DFT results

With DFT (LDA), we obtain for a V_N× center (site 5 of 8) in monoclinic Ge5SnN8 in Pm (periodic cell with 28 atoms) (remark: doubtful) a total spin moment per cell of 0.001 Bohr magnetons and a largest atomic spin magnetic moment of 0.000 Bohr magnetons. Calculations on a F_O center (next to 2 Sb) in monoclinic TaSbO5 in Pm (1/20 substitution) with DFT-PBEsol yield a calculated largest gap near EF of 1.005 eV and a calculated ε(lowest unoccupied) − ε(highest occupied) of 0.000 eV. Calculations on orthorhombic LaIn2Ga4 in Cmm2 with DFT-PBEsol (remark: doubtful: the cell and its end members may not have kept one structure) yield an excess enthalpy over a mechanical mixture of P4/nbm LaIn6 and P4/nbm LaGa6 of 35.76 meV atom⁻¹. With DFT-PBE, we obtain for trigonal TiWN in P3m1 a K0 of 258 GPa.